First-principles data

We ran ωB97M-V//ωB97X-D3(BJ) on gaseous In(OH)(Me-amd)2 (name: bis(N,N'-dimethylacetamidinato)(hydroxo)indium) and found that its N(2p) character of the hole left by vertical ionisation is 87 %, its H(1s) character of the hole left by vertical ionisation is 10 % and its root-mean-square orbital radius r_rms of the electron removed by vertical ionization is 1.8 Å. We ran ωB97M-V//ωB97X-D3(BJ) on gaseous CrO2H(NMe2) (name: (dimethylamido)hydridodioxochromium) and found that its N(2p) character of the hole left by vertical ionisation is 52 %, its Cr(3d) character of the hole left by vertical ionisation is 15 %, its H(1s) character of the hole left by vertical ionisation is 14 %, its O(2p) character of the hole left by vertical ionisation is 13 %, its C(2p) character of the hole left by vertical ionisation is 4 % and its root-mean-square orbital radius r_rms of the electron removed by vertical ionization is 1.7 Å.